First-principles data

[RPBE] ScLuO3 (space group R3) (remark: doubtful: it includes the strain energy of another functional's geometry): energy relative to the R32 ordering = -10.33 meV atom⁻¹